DFT results

r²SCAN molecular dynamics run on α-quartz SiO₂(0001) with 9.7 geminal silanols per nm², after adding 2.8 HCl per nm², one impact of a neutral 50 eV Ar atom, incident along the normal, on a line that passes 1.88 Å from Cl 2.1 Å above the top and 0.48 Å from H 0.6 Å above the top, slab at 0 K, at the moment of the greatest force on the projectile (remark: one trajectory, not a mean) finished: force on the projectile = 35.5 eV/Å, distance from the projectile to the nearest O atom = 1.50 Å
r²SCAN molecular dynamics run on Si(100)-(2×1), with one F on each dimer atom, one impact of a neutral 5 eV Cl atom, incident along the normal, aimed at a point 0.1 Å from the highest Si atom, on a line that passes 0.59 Å from F 1.5 Å above the top and 0.10 Å from Si at the top, slab at 0 K, at the moment of the greatest force on the projectile (remark: one trajectory, not a mean) finished: force on the projectile = 7.6 eV/Å, distance from the projectile to the nearest F atom = 1.79 Å, depth of the projectile (below the host's highest atom, negative above it) = -3.01 Å, kinetic energy of the projectile = 2.37 eV
r²SCAN molecular dynamics run on clean (1̄11) surface of monoclinic HfO₂, one impact of a neutral 5 eV H atom, perpendicular impact, aimed 0.80 Å laterally from an O atom 1.2 Å beneath the top and 1.59 Å from a Hf atom 1.2 Å beneath the top, 0 K slab, at the instant of greatest force on the projectile (remark: one trajectory, not a mean) finished: force on the projectile = 10.3 eV/Å, distance from the projectile to the nearest Hf atom = 1.40 Å, depth of the projectile (below the host's highest atom, negative above it) = 3.63 Å